Calculated properties

Task: estimate the PBEsol on HSE06 geometries result for a mercury atom occupying a silicon lattice site (Hg(Si)) in zinc-blende SiGe (F-43m, no. 216) (ordered alloy, q = +1, S = 3/2, near-Td) (remark: the ground state is unsure; probably depends on the cell's size; sensitive to the k-mesh).
Answer: net spin on all the Ge atoms 1.68 electrons, net spin on all the Hg atoms 0.24 electrons and net spin on all the Si atoms 1.08 electrons